Simulation summary

- zinc-blende GaP in F-43m, interstitial H, charge +1: r2SCAN + T-matrix (remark: not checked against measurements; the defect's scattering is probably a little low; a weak resonance can come from the cell's size; rough, as an atom is too loosely held to be harmonic) phonon frequency at the scattering resonance 1.9 THz
- alpha-Al2O3 in R-3c, Hf on Al's site, neutral, 1 unpaired electron: PBEsol (partly with r2SCAN force constants) + T-matrix (remark: not checked against measurements; leaves out scattering by the defect's spin or reorientation; the force constants are rough; sensitive to a small gap between the defect's levels) phonon frequency at the scattering resonance 3.1 THz
- 3C-SiC, W incorporated on the C sublattice, q = +4, W displaced from the lattice site on relaxation, similar to a vacancy–interstitial complex: HSE06 (partly with r2SCAN force constants) + T-matrix (remark: not checked against measurements; the defect's scattering is probably a little low; a weak resonance can come from the cell's size) phonon frequency at the scattering resonance 2.7 THz
- C in Fd3̄m, Pd at a substitutional site, defect charge +1, spin magnetic moment 1 μ_B: HSE06 (partly with r2SCAN force constants) + T-matrix (remark: not checked against measurements; leaves out scattering by the defect's spin or reorientation; rough, as its spin state depends on the k-points) phonon frequency at the scattering resonance 4.4 THz
- ZnInGaO4 in R3m, Er on Zn's site, ordered model, charge +1: HSE06 (partly with r2SCAN force constants) + T-matrix (remark: not checked against measurements; the defect's scattering is probably a little low; a weak resonance can come from the cell's size; the real, disordered material conducts heat much less well) phonon frequency at the scattering resonance 2.2 THz
- zinc-blende GaAs in F-43m, Ca on Ga's site, charge -1: r2SCAN + T-matrix (remark: not checked against measurements; the defect's scattering is probably a little low; a weak resonance can come from the cell's size) phonon frequency at the scattering resonance 1.4 THz
- BN in F-43m, Ga on B's site, neutral: HSE06 (partly with r2SCAN force constants) + T-matrix (remark: not checked against measurements) phonon frequency at the scattering resonance 7.3 THz
- wurtzite AlN, Gd incorporated on the Al sublattice, charge state q = 0: PBEsol (partly with r2SCAN force constants) + T-matrix (remark: not checked against measurements) phonon frequency at the scattering resonance 2.8 THz
- zinc-blende Ge₀.₅Si₀.₅ in F4̄3m, Ta incorporated on the Si sublattice, off-center tantalum in the +1 charge state, interstitial-like with an adjacent vacancy, ordered host model: r2SCAN + T-matrix (remark: not checked against measurements; the real, disordered material conducts heat much less well) phonon frequency at the scattering resonance 1.9 THz
- c-BP, Ru incorporated on the B sublattice, charge state +1: PBEsol (partly with r2SCAN force constants) + T-matrix (remark: not checked against measurements; from a small supercell, whose images affect the defect strongly) phonon frequency at the scattering resonance 3.7 THz
- diamond-cubic Ge, Ta at a substitutional site, charge state -1, 2 unpaired electrons: PBEsol (partly with r2SCAN force constants) + T-matrix (remark: not checked against measurements; leaves out scattering by the defect's spin or reorientation; from a small supercell, whose images affect the defect strongly; the host's gap nearly or wholly closes in this functional; sensitive to a small gap between the defect's levels) phonon frequency at the scattering resonance 1.5 THz
- zinc-blende AlP, H interstitial defect, charge state +1: r2SCAN + T-matrix (remark: not checked against measurements; the defect's scattering is probably a little low; a weak resonance can come from the cell's size; rough, as an atom is too loosely held to be harmonic) phonon frequency at the scattering resonance 1.4 THz
- zinc-blende AlAs in F4̄3m, Sn incorporated on the As sublattice, charge state -1: HSE06 (partly with r2SCAN force constants) + T-matrix (remark: not checked against measurements; the defect's scattering is probably a little low; a weak resonance can come from the cell's size) phonon frequency at the scattering resonance 2.2 THz
- diamond cubic Si in Fd-3m, Tl on Si's site, charge -1: PBEsol (partly with r2SCAN force constants) + T-matrix (remark: not checked against measurements) phonon frequency at the scattering resonance 1.6 THz
- zinc-blende InAs in F4̄3m, P incorporated on the In sublattice, charge state +2: PBEsol (partly with r2SCAN force constants) + T-matrix (remark: not checked against measurements; the defect's scattering is probably a little low; a weak resonance can come from the cell's size; the host's gap nearly or wholly closes in this functional) phonon frequency at the scattering resonance 2.3 THz
- beta-Ga2O3 in C2/m, As on O's site, threefold (two tetrahedral Ga neighbors) O site, charge +1: PBEsol (partly with r2SCAN force constants) + T-matrix (remark: not checked against measurements; the defect's scattering is probably a little low; a weak resonance can come from the cell's size) phonon frequency at the scattering resonance 1.8 THz